Calculated properties

When trigonal CMoV (No. 156) is calculated with r²SCAN, the volume is 11.6 Å³ per atom.

When PbLu6Bi9Te24 (R3m) is calculated with r2SCAN+rVV10, the bulk modulus is 31 GPa.

When neutral V_{Lu} in LuO3Pr perovskite is calculated with r²SCAN (remark: 4f moments left out), the change of the net moment by a vacancy is 1 μB.

When In3GaN4 (P63mc) is calculated with HSE06+D3, the calculated least direct gap is 1.25 eV, the calculated band gap with spin-orbit coupling is 1.25 eV, the density is 6.98 g/cm³ and the energy above competing phases is 28 meV/atom.